Hf2Pt2Se5Te3 [Pm], neutral Pt vacancy (next to 3 Se and 3 Te), 24-atom cell; r2SCAN+D3(BJ)+SOC; density of states within about 0.4 eV of the Fermi level 0.222 states/eV per atom